DFT results

DFT-PBEsol predicts that WTiC2 [P-6] has an elastic modulus C33 of 529.1 GPa, an elastic modulus C44 of 107.3 GPa, a VRH Poisson's ratio of 0.388, an isotropic aggregate VP of 6.147 km s⁻¹, a vt (polycrystal) of 2.630 km s⁻¹ and a Debye temperature ΘD from the average sound velocity of 397.9 K.
hybrid DFT (HSE06) gives CoPdNi2 [R3m] a ΔEf of -0.03 eV atom⁻¹.
DFT-PBEsol predicts that K2ZnO2 [I4/mmm] (remark: without LO-TO splitting) has an ω_max(Γ) of 765 cm⁻¹.
vdW-DF2 predicts that InAl3N3As [R3m] (under biaxial strain of +1.5% in the (0001) plane) has a volume per atom of 15.7 Å³/atom.
HSE12 predicts that IrRu [Pm-3m] has a near-Fermi-level density of states (DOS, window half-width ≈ 0.2 eV) of 0.565 states/eV per atom, an electron spin polarization in an energy window around EF of -34.87 % and a maximum site-projected spin moment of 2.456 Bohr magnetons.
rVV10 gives NbMoSe2Te2 [P3m1] (remark: doubtful: two programs disagree under rVV10) a near-Fermi-level density of states (DOS, window half-width ≈ 0.2 eV) of 0.432 states/eV per atom.
HSEsol gives MgCdZnSe3 [R3m] a volume per atom of 25.3 Å³/atom.
DFT (r2SCAN) predicts that Ti2MoCu [Fm-3m] has a B0 of 165 GPa.
DFT-PBEsol gives CaNbSbO6 [Cm] (remark: without LO-TO splitting) an ω_max(Γ) of 837 cm⁻¹.
N12 gives Pb5Si3 [Amm2] a near-Fermi-level density of states (DOS, window half-width ≈ 0.4 eV) of 0.442 states/eV per atom.
DFT (r2SCAN) predicts that CuAgGa2Br8 [C2] (under 4.5 GPa pressure) has a static dielectric constant κ of 5.6.
hybrid DFT (HSE06) gives MoSi2-type Ti2Pd (under biaxial strain of -1.5% in the (100) plane) a theoretical VBM–CBM gap of 0.00 eV.